First-principles data

A B interstitial defect (Bᵢ) in ordered Mg₀.₅Zn₀.₅Se in P-4m2 (atomically ordered alloy, growth limit most favourable to defect formation, boron chemical potential of 0 eV measured from the element) was studied in r2SCAN+rVV10 with HSE06 band edges (remark: a lower state may be missing; not checked against measurements), where its formation energy with the Fermi level at midgap equals 3.73 eV.
A random distribution of Ar on the Sc sublattice of ScAl₃ in Pm-3m (2.9 defects per 100 lattice sites, i.e. 12% of the Sc sublattice, static lattice, directionally averaged) was studied in LDA + Kubo-Greenwood on PBEsol geometries, where its electrical resistivity in the T → 0 limit equals 26.2 μΩ-cm and its ρ_res/c (c = defect concentration) equals 9.1 μΩ cm per % of sites.
Within r2SCAN+rVV10, the reaction ZnEt* → Zn* + Et* (further dissociation; following ZnEt2 → ZnEt* + Et*; the grafted Zn is bonded to three W of the surface) on clean W(110) (lateral cell area of 1.13 nm²) is found to have a zero-point correction to ΔE_rxn of -0.04 eV.
the gas-phase dissociation AcOtBu → (CH3)3COCO + CH3 (parent molecule: tert-butyl acetate) was studied in CCSD(T)//ωB97X-D3(BJ) (remark: not checked against measurements), where its dissociation energy at 0 K equals 3.92 eV.
A Zn atom (in C2H5Zn; bonded to C, and to 3 O of the surface) of the adsorbed product of the step O-H* + ZnEt2 → O-ZnEt* + C2H6 on hydroxylated hexagonal La₂O₃(0001) (10.0 OH/nm²) (areal coverage of 0.83 per square nanometer) was studied in r2SCAN ΔSCF on r2SCAN+rVV10 geometries (remark: its lab check passed, but had no case like this; one of several forms of this termination; the surface is metastable, as it has a lower form; its calibration, in a metal, may not carry over; the product may have lower forms; a little less sure, as it converged slowly), where its Zn 2p3/2 core ionization energy (relative to the vacuum level of the surface with no adsorbate, calibrated using one experimental peak) equals 1024.91 eV.
Within DFT-r2SCAN, a Ga atom (bonded to 4 O; 2.08 Å from the defect) at an O vacancy (charge +2; the missing O was bonded to 3 Ga; nearest metals Ga at 2.1 Å, Ga at 2.1 Å, Ga at 2.6 Å, Ga at 2.8 Å and Zn at 2.9 Å) in non-crystalline Ga-Zn oxide of metal composition Ga:Zn = 2:1 (remark: such values missed their lab check; a learned potential made the glass) is found to have a ⁷¹Ga quadrupolar coupling constant C_Q of 26.8 MHz and an EFG asymmetry parameter η of 0.40.
An ordered monolayer of the amine C12H27N (R-NH2 → RNH2*, R = dodecyl) on bare CoSi2(111), ending in a Si-Co-Si trilayer was studied in r2SCAN+rVV10 on rev-vdW-DF2 geometries (remark: not checked against measurements; a small difference, which magnifies errors; at one density or more, not every molecule is bonded to the surface), where its energy change per molecule added on taking the packing density from 3.28 to 4.10 per nm² (negative if energy is released) equals -1.3 eV and its energy change per molecule added on taking the packing density from 4.10 to 5.47 per nm² (negative if energy is released) equals 0.5 eV.
The vacancy–La complex (VO–LaZr) in baddeleyite (ZrO₂) (charge 0, spin 1/2, on the O site with 3 Zr at a mean 2.09 Å, about C1 symmetry, nucleus: Zr with 6 O at 2.07 to 2.17 Å, 3.6 Å from the atom with the most spin) was studied in PBEsol on HSE06 geometries (remark: not checked against measurements), where its quadrupole interaction constant eQV_zz/h for zirconium-91 equals -55.0 MHz.
the aqueous cleavage of the Si-C bond of SiF3-C6H5 (a cluster model of a low-k film, as made or after a plasma) by OH⁻ (3 further explicit waters, etchant at 1 mol/L, associative path) was studied in PBE0-D3(BJ)/SMD//B3LYP-D4 (remark: this method missed its lab check), where its relative Gibbs energy of intermediate 1 (adduct, 25 °C, separated reactants = 0) equals -55.7 kJ mol⁻¹, its G_rel(TS2) at 25 °C (Si–O bond making, isolated reactants = 0) equals -13.5 kJ mol⁻¹, its relative Gibbs energy of the adduct INT2 (25 °C, separated reactants as zero) equals -11.8 kJ mol⁻¹, its free energy of transition state 3 relative to the isolated reactants, Si-C rupture and H transfer, 25 °C equals 71.2 kJ mol⁻¹ and its ΔGPC relative to isolated reactants (T = 25 °C) equals -147.3 kJ mol⁻¹.
Within DFT (LDA), the polar Pca2₁ phase of ZrO₂ with 6.25 cat.% Sn ((001) film, 0% biaxial strain, Zr₃₀Sn₂O₆₄ SQS cell, homogeneous polarization switching with polar and spacer layers interchanged) (remark: not checked against measurements) is found to have a transition-state energy for polarization switching, relative to the initial polar state of 37.6 meV per formula unit, an E_reversed − E_initial (dopants fixed in place) of 0.0 meV per formula unit and a Ps = ΔP/2 along the c axis of 54.8 μC cm⁻².
The reaction Si-N + H2S → Si-SH + H-N of one molecule with one Si-N bond in Si₂N₂O in the amorphous state (at one 1.72 Å bond picked for a low transition state, with the attacked Si bonded to 1 O and 3 N, and the leaving N to 3 Si at angles of 87° and 122° to the bond, with the molecule beside it, before it reacts) was studied in r2SCAN+rVV10 (remark: a learned potential made the glass), where its atoms-in-molecules (AIM) charge on the Si undergoing attack equals 3.13 e, its atoms-in-molecules (AIM) net charge of the leaving nitrogen equals -2.28 e, its Bader charge of the sulfur from the molecule equals 0.06 e and its AIM charge on the hydrogen atom being transferred equals -0.02 e.
gaseous Ga(O2CH) (name: (formato)gallium) was studied in binary-encounter-Bethe (BEB) theory on G0W0 levels//ωB97X-D3(BJ) (remark: not checked against measurements), where its ⟨σ_ion v⟩ for Maxwellian electrons at kT_e = 2 eV equals 2.1e-16 m³/s, its ⟨σ_ion v⟩ for Maxwellian electrons at kT_e = 3 eV equals 1.6e-15 m³/s, its ⟨σ_ion v⟩ for Maxwellian electrons at kT_e = 5 eV equals 1e-14 m³/s and its ⟨σ_ion v⟩ for Maxwellian electrons at kT_e = 10 eV equals 5.4e-14 m³/s.
Within LAK on r2SCAN geometries, an In atom (bonded to 6 O; 3.97 Å from the defect) at an O vacancy (charge 0; the missing O was bonded to 1 In and 2 Ga; nearest metals In at 1.5 Å, Ga at 1.6 Å, Ga at 2.4 Å, Zn at 2.7 Å and In at 3.4 Å) in non-crystalline In–Ga–Zn oxide with [In]:[Ga]:[Zn] = 3:1:1 (remark: such values missed their lab check, which had only other elements; a learned potential made the glass) is found to have a ¹¹⁵In quadrupolar coupling constant C_Q of 98 MHz.
Within B3LYP-D4/C-PCM, the third transition state in the aqueous cleavage of the Si-H bond of Si(CH3)3-H (a cluster model of hydrogen-rich SiC or SiCO) by F⁻ (3 further explicit waters, etchant at 1 mol/L, associative path; at this point: H transfer) is found to have a Si-H bond distance (bond to the leaving group) of 4.767 angstrom and a modulus of the imaginary frequency ωi of 1341 cm-1.
A Ga atom (bonded to 4 O; 3.56 Å from the defect) at an O vacancy holding two H (charge +2; as one H on metal and a hydroxyl; the missing O was bonded to 2 Ga and 1 Zn; nearest metals Ga at 1.9 Å, Ga at 1.9 Å, Ga at 3.5 Å, Zn at 3.8 Å and Ga at 3.8 Å) in amorphous Ga-Zn oxide (Ga:Zn = 1:1) was studied in DFT-r2SCAN (remark: such values missed their lab check; a learned potential made the glass; includes a lasting rearrangement of the glass), where its ⁷¹Ga quadrupolar coupling constant C_Q equals -13.7 MHz and its EFG asymmetry parameter η equals 0.82.
the elementary step (CH₃)₂NNH₂* → CH₃N(CH₂)NH₂* + H* on C₂H₅-covered Ru(0001) with 4.9 preadsorbed C₂H₅ per nm² (lateral cell area: 1.02 nm²) was studied in harmonic transition-state theory on RPBE//rev-vdW-DF2 (remark: the layer has a lower arrangement that the search missed; the search may have missed a lower arrangement of the layer; any barrier to entering the layer is left out; may be too fast, as any rise to the separated fragments isn't counted), where its decadic logarithm of the reactive sticking coefficient at 300 °C in the absence of blocking by the layer equals -18.5.
a vacant Si site near the interface between a pseudomorphic Si₀.₇₅Ge₀.₂₅ layer and its Si(001) substrate (Si₀.₇₅Ge₀.₂₅ side of interface 1, d = 3.4 Å) was studied in DFT-r2SCAN (remark: one site in one model; one charge is only metastable; a nearby site is lower; a lower state of another sort isn't counted; the same calculation in HSE06 missed its lab check), where its (+1/0) charge transition level above the VBM of Si₀.₇₅Ge₀.₂₅ equals -0.23 eV and its (-1/-2) charge transition level above the VBM of Si₀.₇₅Ge₀.₂₅ equals -0.08 eV.
A Zr atom (in C13H17O4Zr; bonded to O and 6 C, and to O of the surface) of the adsorbed product of the step O-Zr(MeCp)2(OMe)* + O3 → O-Zr(MeCp)(OMe)(MeCpO3)* (earlier: Zr(MeCp)2Me(OMe) binds at O-H and loses Me as CH4) on α-cristobalite SiO₂(101) surface with 4.9 single silanol groups per nm² (areal coverage of 0.61 per square nanometer) was studied in r2SCAN on r2SCAN+rVV10 geometries (remark: the product may have lower forms), where its ground-state partial charge on Zr from Bader analysis equals 2.33 e, its final-state partial charge on Zr from Bader analysis, including the charge of the core hole equals 2.21 e and its ΔN_Bader of the adsorbate (core-hole state minus ground state, overestimates charge transfer) equals 0.21.
A Zn atom (bonded to 5 O; 2.80 Å from the defect) at an O vacancy holding two H (charge +2; as one H on metal and a hydroxyl; the missing O was bonded to 2 In and 2 Zn; nearest metals In at 1.9 Å, Zn at 2.1 Å, Zn at 2.2 Å, Ga at 3.1 Å and In at 3.2 Å) in amorphous In-Ga-Zn oxide (In:Ga:Zn = 1:1:4) was studied in DFT-r2SCAN (remark: such values missed their lab check; a learned potential made the glass), where its QCC C_Q for Zn-67 equals -31.1 MHz and its EFG asymmetry parameter η equals 0.87.
the CH₃CH₂I* → CH₂CH₂I* + H* step on the (111) facet of Rh precovered with 1.3 hfac per nm² (1.57 nm² cell, hfac: hexafluoroacetylacetonate) was studied in optB88-vdW//rev-vdW-DF2 (remark: the same calculation in rev-vdW-DF2 missed its lab check on clean surfaces' barriers; any barrier to entering the layer is left out; further bonds break past the saddle), where its ETS − E(gas-phase reactant) equals -0.77 eV.
Within DFT-r2SCAN, a Ga atom (bonded to 4 O at 1.82 to 1.87 Å) (the higher in coupling of 2 such) in amorphous In-Ga-Zn oxide (In:Ga:Zn = 1:4:1) (defect-free, quenched sample 8) (remark: such values missed their lab check; a learned potential made the glass) is found to have a ⁷¹Ga quadrupolar coupling constant C_Q of 13.3 MHz and an EFG asymmetry parameter η of 0.50.
Within optB88-vdW//rev-vdW-DF2, the reaction SiH3Cl* → SiH2Cl* + H* on Si-terminated TaSi2(10-12) precovered with 3.9 N(CH3)2 per nm² (1.53 nm² cell) (remark: the same calculation in rev-vdW-DF2 missed its lab check on clean surfaces' barriers; a pose with a barely broken bond is lower; an adsorbed state may be short-lived; the saddle has no imaginary mode on a rigid slab; the layer rearranges into a higher form than its reference, and a lower one may exist) is found to have a transition-state energy relative to the adsorbed reactant of 0.32 eV.
A C-vacancy complex (VGe–CGe) in diamond-cubic Ge (most stable geometry for each charge state) was studied in DD-r2SCAN (remark: the spin is unsure), where its (0/1−) acceptor level above the valence band equals 0.12 eV, its pressure coefficient of the (0/-1) charge transition level with respect to the valence band edge equals 0 meV/GPa and its ∂(E_CBM − ε(0/-1))/∂P equals 48 meV/GPa.
Within DFT-r2SCAN, an O atom (bonded to 3 In and 1 Ga; to 2 In and 1 Ga without the defect; 2.34 Å from the defect) at an O vacancy with one H 4.3 Å away (charge -1; as H on metal; the missing O was bonded to 2 In and 1 Ga; the metals nearest to the vacant site are In at 1.8 Å, In at 2.0 Å, In at 2.2 Å, In at 2.3 Å and In at 3.8 Å) in amorphous In-Ga oxide (In:Ga = 2:1) (remark: not checked against measurements; a learned potential made the glass; it may ionize in a larger cell; metals trap two of the electrons, and in HSE06 such forms are almost never as stable as charge +1; without the cell's charged background, about 0.2 eV higher per unit of positive charge; with the core hole its sign may differ) is found to have an O 1s binding energy shift in the initial-state approximation, relative to the O mean in the pristine film of -0.42 eV and an initial-state oxygen 1s core-electron binding energy minus that of the same atom without the defect of -0.31 eV.
gaseous InCl2(OPh) (name: dichloro(phenoxo)indium) was studied in G0W0@ωB97X-D3(BJ)//ωB97X-D3(BJ) (remark: not checked against measurements), where its ionisation energy of occupied level 14, counted from the highest, degenerate levels grouped equals 17.4 eV, its ionisation energy of occupied level 15, counted from the highest, degenerate levels grouped equals 19.4 eV, its ionisation energy of occupied level 16, counted from the highest, degenerate levels grouped equals 20.0 eV, its ionisation energy of occupied level 17, counted from the highest, degenerate levels grouped equals 23.1 eV, its ionisation energy of occupied level 18, counted from the highest, degenerate levels grouped equals 23.7 eV and its ionisation energy of occupied level 19, counted from the highest, degenerate levels grouped equals 24.6 eV.
A substitutional K impurity (KSi) in diamond cubic Si in Fd-3m (uncharged, unpaired electrons: 1, K shifted off its ideal site) was studied in r2SCAN + T-matrix and Boltzmann transport (remark: this method missed its lab check; leaves out scattering by the defect's spin or reorientation; rough, as an atom is too loosely held to be harmonic), where its lattice heat conductivity for 1 × 10¹⁷ defects per cubic centimetre at room temperature equals 164 W m-1 K-1, its lattice component of the thermal conductivity at room temperature with 1 × 10¹⁸ defects per cm³ equals 155 W m-1 K-1, its lattice thermal conductivity at room temperature for a defect concentration of 1 × 10¹⁹ cm⁻³ equals 116 W m-1 K-1 and its lattice thermal conductivity at room temperature for a defect concentration of 1 × 10²⁰ cm⁻³ equals 52.2 W m-1 K-1.
Within harmonic transition-state theory on r2SCAN+rVV10//rev-vdW-DF2, splitting of Hf(CH₃)* into Hf* and CH₃* on Si-terminated HfSi(210), indexed with b < c < a (remark: the same calculation in rev-vdW-DF2 missed its lab check on barriers) is found to have a log10 of the rate constant of the forward reaction in s⁻¹ at 200 °C of -4.3, a log10 of the rate constant of the forward reaction in s⁻¹ at 300 °C of -1.3, a log10 of the rate constant of the forward reaction in s⁻¹ at 400 °C of 0.9 and a log10 kb (s⁻¹ per site, unit coverages) at 300 °C of 9.9.
Within DFT-r2SCAN, an In atom (bonded to 5 O; 3.71 Å from the defect) at an O vacancy holding one H (charge -1; as H on metal; the missing O was bonded to 2 In and 2 Zn; nearest metals Zn at 2.1 Å, Zn at 2.2 Å, In at 2.5 Å, In at 2.5 Å and In at 3.2 Å) in non-crystalline In-Zn oxide of metal composition In:Zn = 2:1 (remark: such values missed their lab check, which had only other elements; a learned potential made the glass; the structure isn't a minimum in HSE06; it may ionize in a larger cell; metals trap two of the electrons, and in HSE06 such forms are almost never as stable as charge +1; includes a lasting rearrangement of the glass) is found to have a ¹¹⁵In quadrupolar coupling constant C_Q of 151 MHz and an EFG asymmetry parameter η of 0.69.
Within DD-RSH-CAM, Cu at the Al position (CuAl) in B3 AlSb is found to have a shortest Cu–Sb bond length, q = -1 of 2.56 angstrom, a magnitude of the Cu displacement from its lattice site for defect charge -1 of 0.01 angstrom, a shortest Cu–Sb bond length, q = -2 of 2.55 angstrom and a magnitude of the Cu displacement from its lattice site for defect charge -2 of 0.03 angstrom.
Within rev-vdW-DF2, H adatom on a freestanding BiOCl monolayer (remark: the same atoms are lower as another defect; not checked against measurements) is found to have a binding energy of the free neutral atom to the sheet (positive if bound) of 0.12 eV.
the clean Ta-terminated θ-TaN(0001) surface with an adsorbed Nb_2 cluster (most stable of the structures adsorbed flat) was studied in DFT-PBEsol, where its shortest intracluster Nb–Nb distance equals 2.29 angstrom, its shortest distance to a surface Ta atom equals 2.59 angstrom, its Bader net charge on the supported cluster (positive = electron-deficient) equals -0.13 e, its ms of the cluster (Hirshfeld, net) equals 0.0 Bohr magnetons and its cluster adhesion energy referenced to the unrelaxed gas-phase cluster in its supported shape (positive means bound) equals 9.74 eV.
Within r2SCAN molecular dynamics, the recoil ejection of AsS from the surface of GaAs(100)-(2×2), ending in As-S pairs (kick along the outward normal to the group AsS as a whole with ligands that it shared with its neighbours, which has 2 As-Ga and 2 S-Ga bonds to the surface and whose As is outermost, 1.28 nm² cell at 0 K) (remark: not checked against measurements) is found to have an outward translational energy of desorbed AsS (estimated, 7.787 eV recoil) of 0.60 eV and an outward translational energy of desorbed AsS (estimated, 10.22 eV recoil) of 3.07 eV.